DFT results

Formula; System; Method; Remark; Result
clean ruthenium (0001) surface; "reaction RuO4 → RuO3* + O* at a full inhibitor layer of octylphosphonic acid (bound by OctPO3H2 → PC8H18O3* + ½ H2; 5.7 per nm²), cell footprint 1.57 nm²"; r2SCAN+rVV10; "not checked against measurements; its electronic state is in doubt; the top may be a constrained point on the way into the layer"; "ΔE‡ relative to the separated reactants 1.73 eV; change in transition-state energy due to the inhibitor (inhibited − uninhibited, most favorable site on each) 6.99 eV"
clean tungsten (110) surface; "reaction Zr(NMe2)4 → C8H23N4Zr* + H* (by C-H scission; Zr(NMe2)4 = tetrakis(dimethylamido)zirconium) at a full inhibitor layer of aniline (bound by aniline → C6H6N* + ½ H2; 2.7 per nm²), cell footprint 1.48 nm²"; r2SCAN+rVV10; "not checked against measurements; an unconfirmed saddle"; "ΔE‡ relative to the separated reactants 0.10 eV; energy barrier with respect to the adsorbed state 1.12 eV; change in transition-state energy due to the inhibitor (inhibited − uninhibited, most favorable site on each) 3.88 eV"
amorphous HfO₂ surface bearing 6.7 OH groups per nm²; "reaction O-H* + InCp → O-In* + CpH (InCp = (cyclopentadienyl)indium) at a full inhibitor layer of (dimethylamino)trimethylsilane (bound by SiMe3(NMe2) + H* → SiC3H9* + C2H7N; 2.5 per nm²), cell footprint 1.19 nm²"; ωB97M-V//r2SCAN+rVV10; "not checked against measurements; one patch of a glass that a learned potential made"; "ΔE‡ relative to the separated reactants 0.65 eV; energy barrier with respect to the adsorbed state 1.42 eV; change in transition-state energy due to the inhibitor (inhibited − uninhibited, most favorable site on each) 0.49 eV; reaction energy from the separated reactants to the adsorbed products -0.55 eV; overall reaction energy, separated reactants to separated products 0.05 eV"
bare TiN(100) surface; "reaction [C6H6N]* + InCp → C5H5* + [C6H6N]In (InCp = (cyclopentadienyl)indium) at a full inhibitor layer of aniline (bound by aniline → C6H6N* + ½ H2; 4.5 per nm²), cell footprint 1.78 nm²"; optB88-vdW//r2SCAN+rVV10; "not checked against measurements; from a constrained structure, not a true saddle"; ΔE‡ relative to the separated reactants 3.81 eV